Computed values

mBJ gives monoclinic Ag2HgGeTe2S2 (#5) a calculated energy gap of 0.66 eV.
r2SCAN meta-GGA predicts that CaIn3 (Pm-3m) has an E_form of -0.41 eV/atom.